Task: estimate the ωB97M-V/SMD//B3LYP-D4 with no outer waters result for the [Fe(C3H4N2)3(H2O)3]³⁺ complex in water (octahedral, sextet, ligand bound by 3 ring N, protonated at ring N ×3; ligand, in any protonation state: imidazole).
Answer: intrinsic atomic orbital charge on Fe 1.93 e, mean intrinsic atomic orbital charge per imidazole ligand 0.22 e, mean intrinsic atomic orbital charge per water ligand 0.13 e, intrinsic atomic orbital charge on the most positive H 0.447 e and spin population on Fe 4.36